DFT results

r²SCAN+rVV10 predicts that an isolated Zn adatom on H-covered Si(111) (H bound 1:1 to the top-layer Si atoms) has a distance to the nearest H atom (at its lowest site) of 3.01 Å, a height above the clean surface's outermost atom (at its lowest site) of 2.03 Å, a Bader charge (at its lowest site) of 0.03 e and a magnitude of its Hirshfeld spin moment (at its lowest site) of 0.00 μB.